Calculated properties

PW91 predicts that Ti3V2Si3 (P63/mcm) (-1.5% biaxial strain in the (10-10) plane) has a density of states within about 0.4 eV of the Fermi level of 0.662 states/eV per atom.
BLYP gives TiMo2N3 (P-6m2) a density of states within about 0.4 eV of the Fermi level of 0.471 states/eV per atom.
RPBE gives Zr2CN (P4mm) a density of states within about 0.4 eV of the Fermi level of 0.260 states/eV per atom.
WC gives Hf3VCN3 (Amm2) (spins ferromagnetic) a density of states within about 0.4 eV of the Fermi level of 0.375 states/eV per atom, a spin polarisation near the Fermi level of 9.33 % and a largest spin moment on one atom of 0.806 μB.
optB88-vdW gives La2Ni5Cu5 (Amm2) (-3% biaxial strain in the (001) plane) a density of states within about 0.4 eV of the Fermi level of 0.524 states/eV per atom.
DFT (PBEsol) gives PtSi5C5Sn (P3m1) a density of states within about 0.4 eV of the Fermi level of 0.120 states/eV per atom.
DFT-LDA predicts that Hf2WTiO8 (Pm) has a density of states within about 0.4 eV of the Fermi level of 0.387 states/eV per atom and a largest spin moment on one atom of 0.028 μB.
DFT (PBEsol) predicts that AuCo2Sn (P-6m2) (spins alternating (0001) planes) (remark: doubtful) has a density of states within about 0.4 eV of the Fermi level of 1.550 states/eV per atom.